Computed values

B2 ScRu in Pm$\bar{3}$m by r2SCAN -> CIELAB lightness L* 68, CIE a* -9, b* value -3, CIELAB chroma C* 9
AgGaO(SeO$_{4}$) in C2/c by HSE06 -> calculated VBM–CBM gap 2.5 eV
Ce$_{2}$Sc$_{3}$Si$_{4}$ in Pnma by r2SCAN -> distance between nearest silicon atoms 2.49 angstrom, NN Sc–Si separation 2.77 angstrom, NN Ce–Si separation 3.00 angstrom
LiMgRhO$_{4}$ in Imma by r2SCAN -> electron DOS effective mass 8.5 m0, conduction-band effective DOS at room temperature 6.2e+20 cm⁻³, energy separation to the next conduction band of the same spin 0.00 eV, hole effective mass 1.9 m0, m$_{dh}$* 5.3 m0, 300 K effective density of valence-band states N$_{V}$ 3.1e+20 cm⁻³
LaAuTe2 in Pbcm by r2SCAN+rVV10 -> m$_{e}$* along c 0.13 m0, m$_{e}$* along b 0.42 m0, effective mass of electrons along the crystallographic a axis 0.67 m0
C$_{6}$H$_{8}$Cl$_{4}$N$_{4}$Pd in P2$_{1}$/c by r2SCAN+rVV10 -> bulk modulus K 25 GPa
Cr3Mn3B8 in Pmm2 by r2SCAN -> Cr 3d partial density of states at the Fermi level per eV per Cr atom 1.03, Mn 3d partial density of states at the Fermi level per eV per Mn atom 0.61, B 2p partial density of states at the Fermi level per eV per B atom 0.090
Nb$_{4}$NiSi in I422 by r2SCAN -> product of resistivity and electron mean free path along the least favourable axis 18.5 ×10⁻¹⁶ Ω m²
K$_{2}$SiSeS$_{2}$ in C2/m by r2SCAN+rVV10 -> average Bader charge of K 0.83 e, average Bader charge of Si 2.58 e, average Bader charge of Se -1.35 e, average Bader charge of S -1.45 e
C$_{15}$H$_{16}$O$_{5}$ in P$\bar{1}$ by r2SCAN+rVV10 -> average Bader volume of C 8.5 Å^3, average Bader volume of H 6.3 Å^3, average Bader volume of O 15.5 Å^3
GdNi in Cmcm by r2SCAN -> Ni quadrupolar coupling constant C$_{Q}$ (absolute value) 10.9 MHz, Ni NQR frequency ν$_{NQR}$ (highest line) 6.03 MHz
SrSn$_{2}$Se$_{4}$ in I222 by HSE06 -> calculated VBM–CBM gap 1.4 eV